formula, space group, theory, longitudinal piezoelectric e constant maximised over direction [C/m²], largest longitudinal piezoelectric charge coefficient [pC/N], largest shear piezoelectric modulus d [pC/N], hydrostatic piezoelectric strain coefficient (magnitude) [pC/N], maximum g_33 over all directions [mV m/N], maximum thickness-mode electromechanical coupling coefficient k_t² [%]
CdBe4Te5, I-4m2, r2SCAN+rVV10 and r2SCAN, 0.10, 1.3, 3.1, 0.0, 15.8, 0.1